Computed values

According to optB88-vdW//r²SCAN+rVV10, the reaction RuCp2 → C10H9Ru* + H* (by C-H scission, with further changes of bonds; RuCp2 = bis(cyclopentadienyl)ruthenium) on clean (001) surface of C54-type TiSi2 (slab cell with a surface area of 1.57 nm²) (remark: not checked against measurements; other bonds change too; the slab has a lower form) has a reaction energy to the adsorbed products relative to the separated reactants (annealed surface) of -2.99 eV.